Simulation summary

- Cu-site W at the symmetric tilt grain boundary with (101) boundary plane and [010] tilt axis in θ-CuAl2, ground-state solute position, one solute per 0.92 nm² of boundary: r²SCAN (remark: a lower structure of the clean boundary exists) shortest W-Al distance from the solute 2.53 Å, shortest W-Cu distance from the solute 2.56 Å, net atomic charge of the W solute (Bader) -3.55 e, Voronoi volume of the W solute 13.3 Å^3